When the gas-phase oxidative addition CoCp(CO) + Si2H6 → Co(SiH3)2Cp(CO) is calculated with ωB97X-D3(BJ), the Hirshfeld charge on the Co in the first reactant is 0.15 e, the Si-Si distance (reacting bond in the second reactant) is 2.33 Å, the Si-Si Mayer bond order (reacting bond in the second reactant) is 0.95 and the Hirshfeld charge on the Si at the reaction site in the second reactant is 0.2 e.
We ran ωB97X-D3(BJ) on the vapor-phase conversion of Co(CO)3 into Co(SiH2Cl)Cl(CO)3 via SiH2Cl2 oxidative addition and found that its Hirshfeld charge on the Co in the first reactant is 0.06 e, its Si-Cl distance (reacting bond in the second reactant) is 2.04 Å, its Si-Cl Mayer bond order (reacting bond in the second reactant) is 1.18 and its Hirshfeld charge on the Si in the second reactant is 0.35 e.
When the gas-phase reaction CoCp(CO) + Si(OH)(CH3)(OSiH3)2 → CoH(OSi(CH3)(OSiH3)2)Cp(CO) (second reactant: a molecular model of a silanol beside a methyl; surface modeled: a low-k organosilicate) is calculated with ωB97X-D3(BJ), the Hirshfeld charge on the Co in the first reactant is 0.15 e, the H-O distance (reacting bond in the second reactant) is 0.96 Å and the H-O Mayer bond order (reacting bond in the second reactant) is 0.93.
We ran ωB97X-D3(BJ) on the gas-phase reaction CoCp(CO) + Si(OH)(OSiH3)3 → CoH(OSi(OSiH3)3)Cp(CO) (second reactant: a molecular model of a lone silanol; surface modeled: silica) and found that its Hirshfeld charge on the Co in the first reactant is 0.15 e, its H-O distance (reacting bond in the second reactant) is 0.96 Å and its H-O Mayer bond order (reacting bond in the second reactant) is 0.93.